single K atom on freestanding 1H-WSe₂ monolayer with an Se divacancy formed by removing the top and bottom Se atoms of one column, at its landing site
functional: r2SCAN+rVV10
shortest K-Se distance: 3.56 Å